Calculated properties

HSE06+D3 predicts that LiCdZnInS4 (P2/m) has a theoretical minimum direct band gap of 2.58 eV, a theoretical band gap with SOC of 2.57 eV, a D_calc of 4.10 g/cm3 and a decomposition energy (negative if stable) of 89 meV per atom.

r²SCAN gives Ge3O14PdSc4 (R-3m) a theoretical minimum direct band gap of 2.98 eV.

HSE gives ordered In0.25Al0.75N (Pmn2_1) a theoretical minimum direct band gap of 3.92 eV.

HSE gives lithium niobite (P-6m2) a theoretical minimum direct band gap of 2.23 eV and a theoretical band gap with SOC of 2.16 eV.

r²SCAN gives LiO4ScTi (P4_122) a theoretical minimum direct band gap of 4.28 eV.

HSE gives CuInTe2 (P212121) a theoretical minimum direct band gap of 1.11 eV. Experiment gives CuInTe2 (chalcopyrite, I-42d) a band gap of 0.95 eV (298 K).

HSE gives Cd3Se2Te (Fdd2) a theoretical minimum direct band gap of 1.44 eV.

HSE predicts that NaLaTiO4 (P4/nmm) has a theoretical minimum direct band gap of 4.37 eV and a theoretical band gap with SOC of 4.25 eV.

HSE06+D3 gives BiO4Y (C2/c) a theoretical minimum direct band gap of 2.65 eV and a D_calc of 7.88 g/cm3.

HSE predicts that AlMgO4Sc (P2/m) has a theoretical minimum direct band gap of 5.95 eV.

HSE predicts that Ca15Mg6Sb4As2S12 (P3) has a theoretical minimum direct band gap of 1.55 eV and a theoretical band gap with SOC of 1.38 eV.

HSE gives ordered BeSn0.5Si0.5P2 (I-4) a theoretical minimum direct band gap of 1.91 eV.

HSE predicts that magnesium metasilicate (Pmma) has a theoretical minimum direct band gap of 6.59 eV. As measured, MgSiO3 (enstatite, Pbca) has a band gap of 8.8 eV (300 K, normal-incidence specular reflectance).

HSE gives B2HfMg3O8 (P2_1/c) a theoretical minimum direct band gap of 6.52 eV.

HSE predicts that AlN2Y (Pnma) has a theoretical minimum direct band gap of 1.94 eV and a theoretical band gap with SOC of 1.94 eV.

HSE predicts that Cs3Li2CuSeS2 (Pmmn) has a theoretical minimum direct band gap of 2.56 eV and a theoretical band gap with SOC of 2.52 eV.